{"compound": "clean α-Al2O3(1-102) surface", "system": "etch step CH2F2(g) → CH2F (on 1 Al and 1 O) + F (on 1 Al) (CH2F2 breaking its C-F bond), lateral cell size: 1.22 nm²", "method": "r2SCAN+rVV10", "remark": "charges from the smooth valence density", "Bader charge of the reacting Al atom at the transition state [e]": 2.52, "Bader charge of the reacting O atom at the transition state [e]": -1.54, "Bader charge of the reacting C atom at the transition state [e]": 0.77, "Bader charge of the reacting F atom at the transition state [e]": -0.77}
{"compound": "(10-10)-oriented AlN with one Al–NH2 bond per surface Al and one N–H bond per surface N", "system": "etch step *Al + *NH2 + HCl(g) + H2O(g) → *Al-Cl + H2O(g) + NH3(g) (HCl turning NH2 into NH3, with H2O as the proton's relay), lateral cell size: 0.93 nm²", "method": "r2SCAN+rVV10", "remark": "the saddle covers only a later part of the step; charges from the smooth valence density", "Bader charge of the reacting Al atom at the transition state [e]": 2.42, "Bader charge of the reacting N atom at the transition state [e]": -1.41, "Bader charge of the reacting Cl atom at the transition state [e]": -0.81, "Bader charge of the reacting O atom at the transition state [e]": -1.33}